formula  symmetry  case  method  remark  result
Pt2SnSSe5  -  two-dimensional (2D) nanosheet, in-plane uniaxial ε = +1%, ⊥ shortest lattice translation  PBE  -  energy relative to the unstrained structure 0.760 meV atom⁻¹; uniaxial stress (tension positive) 0.649 N/m
Ru2PtAg  P3m1  +3% biaxial strain in the (0001) plane, other dimensions held  PBEsol  doubtful  energy relative to the unstrained structure 45.31 meV atom⁻¹
trigonal BiTe (bismuth monotelluride)  P-3m1  +2.4% equibiaxial strain in (0001), other strain components zero  GFN1-xTB (tight binding)  -  energy relative to the unstrained structure 14.95 meV atom⁻¹; average in-plane normal stress (+ tensile, − compressive) 2.925 GPa
orthorhombic MoW3Se4Te4  Pmm2  +1.5% (010) biaxial strain  PET-OMat-S+D3(BJ) (machine-learned potential)  -  energy relative to the unstrained structure 5.233 meV atom⁻¹; average in-plane normal stress (+ tensile, − compressive) 2.453 GPa
rhombohedral W2VN3  R32  +1.2% (0001) biaxial strain  PET-OMat-S (machine-learned potential)  -  energy relative to the unstrained structure 6.079 meV atom⁻¹; average in-plane normal stress (+ tensile, − compressive) 8.100 GPa
orthorhombic PdPtW  Imm2  -2.4% (001) biaxial strain  PET-OMAD-S (machine-learned potential)  -  energy relative to the unstrained structure 30.26 meV atom⁻¹; average in-plane normal stress (+ tensile, − compressive) -13.99 GPa
ZrGeO4  Cmmm  +3% uniaxial strain along [100]  LDA  -  energy relative to the unstrained structure 10.06 meV atom⁻¹; uniaxial stress (+ tensile, − compressive) 9.829 GPa
beta-GaInO3  -  -3% (001) biaxial strain  PET-OMat-S+D3(BJ) (machine-learned potential)  -  energy relative to the unstrained structure 18.79 meV atom⁻¹; average in-plane normal stress (+ tensile, − compressive) -7.668 GPa